Q: What does a learned potential, harmonic, on a structure that the potential relaxed and DFT didn't give for cubic Hf-Be compound Hf₆Be₂₃ (space group No. 225)?
A: The lowest Γ-point optical phonon frequency from a machine-learned potential (negative if imaginary) is 57 1/cm, the highest Γ-point phonon frequency without LO-TO splitting (machine-learning potential) is 633 1/cm, the phonon ω_min over cell-doubling q (ML potential, < 0 if imaginary) is 35 1/cm, the imaginary soft-mode frequency from an ML potential (most negative value, 0 if none) is 0 1/cm, the maximum phonon frequency (machine-learning potential) is 640 1/cm and the mean phonon frequency ⟨ω⟩ (MLIP) is 403 1/cm.

Q: What does r2SCAN give for tetragonal LiZnPS₄ (lithium zinc thiophosphate) (space group No. 82)?
A: The crystal density is 2.57 g/cm^3, the decomposition energy (negative if stable) is -11 meV per atom and the cohesion energy is 3.40 eV per atom.

Task: estimate the PBEsol result for Lu4ReTe2 (space group I4/mcm).
Answer: crystal density 10.29 g/cm^3 and DOS at the Fermi level 0.42 per eV per atom

Q: What does r2SCAN give for tetragonal ZrCuSiP (space group No. 129)?
A: The formation energy from the elements is -0.8 eV per atom.